Computed values

[HSE06@PBE] cubic KF (potassium fluoride) (Fm-3m), (110)-oriented surface, thickness t = 20.6 Å: ionization energy = 7.4 eV; vs expt.: KF (Fm-3m): ionisation energy = 10.44 eV (photoelectric threshold)
[DFT (PBE)] trigonal GaAl2As3 (gallium aluminum arsenide) (P3m1), (11-20)-oriented surface, thickness t = 4.0 Å: ionization energy = 5.4 eV
[DFT (PBEsol)] trigonal NbVN2 (niobium vanadium nitride) (P3m1), (11-20)-oriented surface, thickness t = 6.1 Å: ionization energy = 4.2 eV
[PW91] rhombohedral CuInO2 (copper indium oxide) (R3m), (11-20)-oriented surface, thickness t = 3.4 Å: ionization energy = 5.0 eV
[HSE06@PBE] orthorhombic Sn2S3Se (Imm2), (110)-oriented surface, thickness t = 10.5 Å: ionization energy = 6.4 eV
[PW91] tetragonal YSc2InN4 (yttrium scandium indium nitride) (I-4m2), (100)-oriented surface, thickness t = 4.6 Å: ionization energy = 3.4 eV
[HSE06@PBE] LaLuO3 (P3m1), (11-20) surface, 3.8 Å film: ionization energy = 5.8 eV
[DFT (LDA)] monoclinic In5GaAs6 (indium gallium arsenide) (Cm), (010)-oriented surface, thickness t = 19.5 Å: ionization energy = 4.9 eV
[optB88-vdW] B4 MgSe, (11-20)-oriented surface, thickness t = 10.5 Å: ionization energy = 6.5 eV
[DFT (PBE)] orthorhombic Cs2SnBr2I4 (Imm2), (110)-oriented surface, thickness t = 6.9 Å: ionization energy = 5.8 eV
[PBE+D3(BJ)] monoclinic BiSbS3 (C2/m), free-standing 2D crystal, 2L: ionization energy = 6.0 eV
[DFT (LDA)] Pb8Se5S3, sheet (remark: doubtful): ionization energy = 6.6 eV
[DFT (PBE)] trigonal MgZnSSe (P3m1), (11-20)-oriented surface, thickness t = 8.1 Å: ionization energy = 6.2 eV
[PBE+D4] sinoite (Si2N2O), (110)-oriented surface, thickness t = 9.4 Å: ionization energy = 6.7 eV
[DFT (PBEsol)] tetragonal SiGe (I-4m2), (100)-oriented surface, hydrogen-terminated film, 3.9 Å thick: ionization energy = 4.9 eV
[revTPSS] 2H-WTe2 (P63/mmc), sheet, 3 layers: ionization energy = 4.7 eV
[rev-vdW-DF2] rock-salt PbTe (Fm-3m), (001)-oriented surface, thickness t = 9.7 Å: ionization energy = 4.7 eV; vs expt.: PbTe (Fm-3m): ionisation energy = 5 eV (photoemission threshold)
[DFT (PBE)] trigonal MgZnO2 (magnesium zinc oxide) (P3m1), (11-20)-oriented surface, thickness t = 6.5 Å: ionization energy = 5.8 eV
[HSE06@PBE] BiInSe3 (R3m), sheet, 2 layers (remark: doubtful): ionization energy = 6.2 eV
[HSE06@PBE] monoclinic Ge2Si (C2/c), (001)-oriented surface, hydrogen-terminated film, 12.9 Å thick: ionization energy = 4.8 eV
[hybrid DFT (HSE06)] rutile GeO2 (P42/mnm), (100) surface, 6.7 Å film: ionization energy = 9.7 eV
[DFT (LDA)] SnGe (R-3m), (0001) surface, 21.2 Å film, hydrogen-capped: ionization energy = 4.6 eV
[DFT (PBEsol)] InGaSb2 (P3m1), (11-20) surface, 4.5 Å film: ionization energy = 5.1 eV
[HSE06@PBE] monoclinic Li2ZnGeO4 (C2/m), (010)-oriented surface, thickness t = 4.4 Å: ionization energy = 6.8 eV
[DFT (PBE)] InP (indium phosphide), (110) surface slab, thickness ≈ 8 Å: ionization energy = 5.2 eV
[HSE06@PBE] matlockite-type PbFBr, free-standing 2D crystal, 2L: ionization energy = 7.8 eV
[rSCAN] Mo4SeS3Te4, sheet (remark: doubtful): ionization energy = 6.1 eV
[DFT (r2SCAN)] monoclinic HfMoN2O2 (C2/m), (001)-oriented surface, thickness t = 13.0 Å: ionization energy = 7.3 eV
[vdW-DF-cx] rhombohedral MgSnAs2 (magnesium tin arsenide) (R3m), (11-20)-oriented surface, thickness t = 4.3 Å: ionization energy = 5.5 eV
[DFT (PBEsol)] orthorhombic Mg2ZnO3 (magnesium zinc oxide) (Immm), (010)-oriented surface, thickness t = 4.2 Å: ionization energy = 5.1 eV
[HSEsol] Sn2Pt2S4TeSe3, sheet (remark: doubtful): ionization energy = 5.7 eV
[DFT (PBEsol)] In2GaP3 (I-4m2), (100) surface, 8.1 Å film: ionization energy = 5.2 eV